wurtzite aluminum nitride, substitutional Ni impurity at the Al site (Ni_Al), overall spin moment 2 μB when the defect charge is -1, 1 μB when it is -2; r2SCAN (remark: such energies were too low in their lab check); Eem for electron capture at q = -1 (vertical, if radiative) 0.14 eV; vertical photoionization energy for electron emission from charge state -2 1.61 eV; vertical emission energy for radiative capture of a hole by the defect in charge state -2 3.30 eV; vertical optical ionization energy, hole to the valence band, initial charge state -1 4.77 eV